Computed values

amorphous In-Ga-Zn oxide (In:Ga:Zn = 4:1:1), Zn atom (neighbours O at 1.91, 1.91 and 2.06 Å; H at 1.64 Å; nearest metal Ga at 3.01 Å; 1.64 Å from the defect) at an O vacancy with one H 2.6 Å away (charge -1; as H on metal; the missing O was bonded to 3 In and 1 Zn; the metals nearest to the vacant site are Ga at 1.7 Å, In at 1.7 Å, In at 2.5 Å, In at 2.9 Å and Zn at 3.2 Å) by LAK on r²SCAN geometries (remark: such values missed their lab check; a learned potential made the glass; metals trap two of the electrons, and in HSE06 such forms are almost never as stable as charge +1; the sign means little, as η is near 1) => zinc-67 quadrupolar coupling C_Q -18.4 MHz, quadrupolar asymmetry parameter η_Q 0.98